Q: What does transition-state theory on rev-vdW-DF2//r2SCAN+rVV10 (no better than guessing on published processes) give for the initial uptake of isopropoxodimethylaluminium after the inhibitor (dimethylamino)trimethylsilane (100 Pa; a full layer wherever it stays) on bare Cu(111) as against amorphous SiO2 with 4.1 × 10¹⁴ OH/cm² (precursor partial pressure 10 Pa) (remark: this method missed its lab check on sticking probabilities; first steps on ideal surfaces, not a film's selectivity; one patch of a glass that a learned potential made; the limits are for a further step that takes 1 s or no time; the reference surface relaxed to a lower form; the slab has a lower form; this approach missed its lab check on selectivity; uptake on Cu(111) may be too high; uptake on SiO2 is rough)?
A: The lower limit of log10 of the uptake-rate ratio Cu(111)/SiO2 at 250 °C is 10.6 and the upper end of the range of log10(rate on Cu(111) / rate on SiO2) for uptake at 250 °C is 11.8.